Compound & Space group & System & Theory & Remark & Result \\
\hline
ZrNbGe2Sb2 & P4mm, tetragonal & - & HISS & - & calculated band gap 0.00 eV \\
ordered SrMg0.5Zn0.5 & P4/mmm, tetragonal & - & HSE06 & - & lowest Γ-point phonon frequency excluding acoustic modes (imaginary reported as negative) 75.48 cm⁻¹ \\
NbNi2Cu & I4/mmm, tetragonal & - & MACE-MPA-0 (machine-learned potential) & - & enthalpy of formation -0.16 eV/atom \\
Tl2SrSnTe4 & I-42m, tetragonal & - & rev-vdW-DF2 & without LO-TO splitting & ω_max(Γ) 157 cm⁻¹ \\
InGa2PAs2 & I-4m2, tetragonal & - & PBEsol & - & electron effective mass 0.03 m₀ \\
TiMoPtCu & Pmmm, orthorhombic & - & r²SCAN & - & electron-phonon coupling strength λ 0.445; mean free path le of conduction electrons at 300 K 5.695 nm \\
BaGa & R-3m, rhombohedral & uniaxially strained by -3% along [11-20] & PBEsol & - & lowest Γ-point phonon frequency excluding acoustic modes (imaginary reported as negative) 25.94 cm⁻¹ \\
Ni2Co3 & I4/mmm, tetragonal & - & EAM (force field) & without LO-TO splitting & ω_max(Γ) 280 cm⁻¹ \\
NaAuF2 & P21/m, monoclinic & - & PET-MAD-S 1.6 (machine-learned potential) & doubtful & enthalpy of formation -1.81 eV/atom \\
LuGa4N5 & I4/m, tetragonal & - & PBEsol & - & electron effective mass 0.26 m₀ \\
ordered Mg0.8Zn0.2O & I4/mmm, tetragonal & at 9 GPa & PET-OMat-S (machine-learned potential) & - & V/N 9.3 A^3/atom \\
ScZr2MgN & P4/mmm, tetragonal & (001) plane strained biaxially by +2.4% & PBEsol & - & N(E) within ~0.2 eV of EF 0.505 states/eV per atom; strain energy per atom 17.41 meV/atom; avg. in-plane stress (+ = tension) 6.154 GPa \\
LaCuSi3 & Fmm2, orthorhombic & - & PBEsol & - & V/N 17.3 A^3/atom \\
zinc metasilicate ilmenite & - & uniaxially strained by -0.75% along [1-100] & MS1 & - & strain energy per atom 0.419 meV/atom; uniaxial stress (+ tensile, − compressive) -1.929 GPa \\
ordered Cd0.8Zn0.2S0.4Te0.6 & R3m, rhombohedral & - & HSE06 & - & enthalpy of formation -0.64 eV/atom \\
Cd4Pb2Se3STe2 & C2 & - & PBEsol & - & lowest Γ-point phonon frequency excluding acoustic modes (imaginary reported as negative) 17.67 cm⁻¹ \\